{"compound": "Al2 As1 B1 Sb2", "space_group": "Cm, No. 8", "method": "DFT (PBEsol)", "atomic volume [Å3/atom]": 23.0}
{"compound": "Co1 Pd1", "space_group": "P6̄m2, No. 187", "system": "+2.4% uniaxial strain along [11-20]", "method": "PET-OMat-S (machine-learned potential)", "atomic volume [Å3/atom]": 13.5}
{"compound": "MgI2", "system": "sheet", "method": "DFT (r2SCAN)", "IP [eV]": 6.78}
{"compound": "o-zirconium ruthenium phosphide", "method": "DFT (r2SCAN)", "atomic volume [Å3/atom]": 15.3}
{"compound": "ordered Ge₀.₇₅Si₀.₂₅", "space_group": "R3̄m, No. 166", "method": "DFT (PBE)", "remark": "doubtful: the gap is so narrow that the bands may be inverted", "conduction-band effective mass [m0]": 0.13}
{"compound": "Cd3ZnSn2O8", "space_group": "Pm", "method": "SevenNet-l3i5 (machine-learned potential)", "atomic volume [Å3/atom]": 12.8}
{"compound": "C1 Ga1 Ge1 Nb1", "space_group": "R3m, No. 160", "method": "DFT (PBE)", "computed band gap [eV]": 0.00}
{"compound": "La1 O6 Ru1 Sr2", "space_group": "R3̄, No. 148", "system": "-3% biaxial strain in the (11-20) plane", "method": "vdW-DF", "largest local magnetic moment (spin contribution) [μ_B]": 1.921}
{"compound": "La1 Lu1 Te6", "system": "freestanding sheet", "method": "DFT (PBE)", "remark": "doubtful", "work function [eV]": 4.96}
{"compound": "Ge1 O2 S2 Sn1", "space_group": "Cmmm, No. 65", "system": "at 16 GPa", "method": "r2SCAN+rVV10", "remark": "doubtful", "average DOS within approximately ±0.2 eV of the Fermi level [states/eV per atom]": 0.031}
{"compound": "gallium nitride", "space_group": "P6₃/mmc, No. 194", "method": "PBE0@PBE", "computed band gap [eV]": 3.18, "observed": "GaN (P63mc): band gap = 3.44 eV (direct)"}
{"compound": "ordered Ge₀.₂₅Sn₀.₇₅O₂", "space_group": "C2/m, No. 12", "method": "HSE06@PBE", "computed band gap [eV]": 2.70}
{"compound": "Al3 As1 Sb2", "space_group": "P3m1, No. 156", "method": "PET-OMAD-S (machine-learned potential)", "single-crystal elastic constant C44 [GPa]": 26.04}
{"compound": "I-gold(I) bromide", "system": "+1% biaxial strain in the (110) plane", "method": "PBEsol+D3(BJ)", "computed band gap [eV]": 1.66}
{"compound": "lanthanum monogermanide", "space_group": "Pnma, No. 62", "method": "r2SCAN+rVV10", "remark": "doubtful: it includes the strain energy of another functional's geometry", "E_form [eV per atom]": -0.95}
{"compound": "rutile tin dioxide", "system": "+1.2% biaxial strain in the (001) plane", "method": "PET-OMat-S+D3(BJ) (machine-learned potential)", "remark": "without LO-TO splitting", "highest phonon wavenumber at q = 0 (without LO–TO splitting) [1/cm]": 703, "observed": "unstrained SnO2 (rutile, P42/mnm): highest zone-centre phonon = 776 cm⁻¹ (single crystal, B2g, Raman)"}